Calculations on AgHg2BTe4 in I-4 with AM05 yield an average volume per atom of 29.1 Å³ per atom. Calculations on RuNiP in P$\bar{6}$2m with AM05 yield an electronic density of states near the Fermi level (within about 0.2 eV) of 0.752 states/eV per atom. With PBEsol, we obtain for AgCu$_2$Al in P4/mmm a Debye temperature from elastic constants of 318.2 K. With LDA, we obtain for Cs$_2$Na$_3$LiP$_2$ in Pm an average electron effective mass of 0.15 mₑ. With HSE06, we obtain for Ge$_2$As$_2$S$_5$ in P$\bar{3}$m1 a calculated VBM–CBM gap of 0.86 eV. With PET-OMat-S (machine-learned potential), we obtain for TiV$_2$MoO$_6$ in R3 (+1.2% equibiaxial strain in (11$\bar{2}$0)) an energy difference ΔE with respect to the unstrained lattice of 1.597 meV atom⁻¹ and a mean in-plane normal stress in the tension-positive convention of 2.094 GPa. With PBEsol, we obtain for cadmium nitride in P6$_3$/mmc a formation energy of 0.52 eV atom⁻¹. Measurements on Cd3N2 (Ia-3) find a formation enthalpy of 39.8 kcal/mol, or 0.345 eV/atom (298 K). With HSE06+D3, we obtain for fluorine in P6$_3$/m (2 GPa) a calculated VBM–CBM gap of 6.56 eV. With PBEsol, we obtain for CaMg$_5$N$_2$Bi$_2$ in I4/mmm an average volume per atom of 17.9 Å³ per atom. Calculations on TaVPt$_6$ in Cmmm (+1.6% equibiaxial strain in (001)) with vdW-DF yield an electronic density of states near the Fermi level (within about 0.2 eV) of 0.627 states/eV per atom, a spin polarisation of the electronic states near the Fermi level of 27.17 % and a largest local magnetic moment (spin contribution) of 1.212 Bohr magnetons. With M06, we obtain for lithium tetraselenophosphate in Pmn2$_1$ (1.5 GPa) a calculated direct band gap of 3.836 eV. With PBEsol+U, we obtain for ZnGa2SeSTe2 in P1 a direction-averaged hole mass m$_h$ (harmonic mean) of 0.259 mₑ. With PBEsol, we obtain for CdSc$_2$ZrO in P4/mmm a c$_{33}$ of 248.2 GPa, a c$_{44}$ of 67.72 GPa, a ħω_p (directional average) of 3.582 eV, a Drude ħω_p (ab-plane component) of 3.341 eV, a bare c-axis plasma frequency ω$_p$,c of 4.022 eV and a direction-averaged ρλ of 15.77 10⁻¹⁶ Ω m². Calculations on Pb$_6$SnS$_7$ in R$\bar{3}$m with HSE06 yield a formation energy of -0.54 eV atom⁻¹. Calculations on SnPt$_3$Se$_8$ in C2/m with rVV10 yield a formation energy of -0.35 eV atom⁻¹. With PBEsol, we obtain for YTaN2 in R-3m a lowest zone-centre optic mode frequency (negative when imaginary) of 128.8 1/cm, a 300 K lattice-scattering resistivity in the basal plane of 32.22 μΩ-cm, a phonon-limited resistivity along the c axis at 300 K of 43.40 μΩ-cm, an e-ph coupling constant of 0.964 and a conduction-electron mean free path at 300 K of 2.989 nm.